Calculated properties

Al(CH3)3 adsorbed on Mo(110) / rev-vdW-DF2 (remark: some starts fell apart, so it may be short-lived) / adsorption zero-point energy difference, adsorbed minus free state -0.02 eV / adsorbate-induced work function change, one adsorbate per 1.12 nm² -0.65 eV / largest harmonic frequency of the adsorbed species 3004 1/cm
CH3NH2 on the (10-11) surface of ruthenium / rev-vdW-DF2 / adsorption zero-point energy difference, adsorbed minus free state 0.08 eV / Bader charge on the adsorbate (net) 0.13 e / adsorbate-induced work function change, one adsorbate per 0.93 nm² -1.08 eV / largest harmonic frequency of the adsorbed species 3402 1/cm
WOCl3* on Si-terminated t-WSi2(112) / rev-vdW-DF2 (remark: the surface itself rearranges; some starts fell apart, so it may be short-lived) / adsorption zero-point energy difference, adsorbed minus free state 0.04 eV / Bader charge on the adsorbate (net) -2.24 e / adsorbate-induced work function change, one adsorbate per 1.24 nm² 0.57 eV / largest harmonic frequency of the adsorbed species 573 1/cm
MeCpH adsorbed on Rh(111), MeCpH: 1-methylcyclopentadiene / rev-vdW-DF2 / adsorption zero-point energy difference, adsorbed minus free state -0.01 eV / Bader charge on the adsorbate (net) -0.11 e / adsorbate-induced work function change, one adsorbate per 1.01 nm² -1.00 eV / largest harmonic frequency of the adsorbed species 3018 1/cm
SiH3I surface species on a NiSi2(111) slab with silicon termination / rev-vdW-DF2 / adsorption zero-point energy difference, adsorbed minus free state 0.02 eV / Bader charge on the adsorbate (net) 0.00 e / adsorbate-induced work function change, one adsorbate per 1.15 nm² -0.17 eV / largest harmonic frequency of the adsorbed species 2186 1/cm
atomic I on Si-terminated IrSi(011) (axes b < a < c) / rev-vdW-DF2 / adsorption zero-point energy difference, adsorbed minus free state 0.01 eV / Bader charge on the adsorbate (net) -0.47 e / adsorbate-induced work function change, one adsorbate per 1.57 nm² 0.18 eV / largest harmonic frequency of the adsorbed species 137 1/cm
cyclo[C(CH2CH3)CH2CH2CH2CH] adsorbed on Ir(111) / rev-vdW-DF2 / adsorption zero-point energy difference, adsorbed minus free state -0.06 eV / Bader charge on the adsorbate (net) -0.06 e / adsorbate-induced work function change, one adsorbate per 1.03 nm² -1.05 eV / largest harmonic frequency of the adsorbed species 3012 1/cm
MoF4* on the Si-terminated hexagonal MoSi2(10-11) surface / rev-vdW-DF2 (remark: the surface itself rearranges) / adsorption zero-point energy difference, adsorbed minus free state 0.06 eV / Bader charge on the adsorbate (net) -1.82 e / adsorbate-induced work function change, one adsorbate per 1.07 nm² 0.20 eV / largest harmonic frequency of the adsorbed species 615 1/cm